DFT results

P42/nmc tetragonal ZrO2, Mn on 3.12% of cation sites, compensating O vacancies on 1.56% of O sites, stress-free, one quasi-random Zr31MnO63 cell by r²SCAN+rVV10 → mean BEC of Mn 2.55 e, mean BEC of Zr 5.42 e, mean BEC of O -2.71 e
monoclinic HfO2, space group P21/c, doped with manganese (9.38% of cation sites) and containing 4.69% compensating oxygen vacancies, stress-free, one quasi-random Hf29Mn3O61 cell by r²SCAN+rVV10 → mean BEC of Mn 2.41 e, mean BEC of Hf 5.05 e, mean BEC of O -2.52 e